DFT results

| crystal | case | method | remark | absolute IR intensity A per cell (E ∥ surface, both directions summed) [km/mol] |
|---|---|---|---|---|
| amorphous SiO2 with 4.1 OH/nm² | band of the Si-O stretch of OH bonded to Si (mixed with the bend of OH bonded to Si; Si-O stretch of O bonded to Hf and Si; the higher in wavenumber of 2 such; 2 modes per cell) at the reacting site before the step O-H* + (O)2Hf(C5H5)(NMe2)* → (O)3Hf(C5H5)* + HNMe2 (earlier: HfCp(NMe2)3 binds at O-H and loses NMe2 as HNMe2, then the grafted group loses NMe2 as HNMe2 to another O-H), computational cell 1.5 nm² in area | DFT (PBEsol) | not checked against measurements; one small patch, and a learned potential made the glass; rough, from few k-points | 87 |